rhombohedral NiS (11-20) on cubic CrN (100)
functional: r²SCAN+rVV10
remark: this method failed a lab check: work of separation
work of separation: 1.43 J/m²

Zn(0001) on Ta-ended Ta2AlC(0001) (211 MAX structure)
functional: r²SCAN+rVV10
work of separation: 3.34 J/m²
W_adh (upper limit 2 × metal surface energy): 1.15 J/m²
wetting angle θ: 0 degrees
equilibrium interface separation deq: 2.11 Å